At the DFT-PBE level, As2 Cu1 La1 Zn1 (P3m1) shows a crystallographic density D_x of 6.45 g/cm^3, a formation energy with respect to competing phases of 6 meV/atom and a cohesive energy of the solid of 3.68 eV per atom.